Ga$_2$Cu$_2$Eu (space group P4/nmm) by r²SCAN -> magnetic moment per atom 1.4 μB/atom
(001)-oriented Ni$_2$Co$_5$ surface (space group C2/m), 16.2 Å thick layer by r²SCAN -> magnetic moment per atom 1.5 μB/atom
V2FeCoPtNi3 (space group Imm2) by PBEsol -> magnetic moment per atom 0.7 μB/atom
NiPt$_2$W, (100) thin film, approximately 10 Å in thickness, {110}-oriented in the parent tetragonal frame, manganese in place of the outermost nickel by PBEsol -> magnetic moment per atom 0.4 μB/atom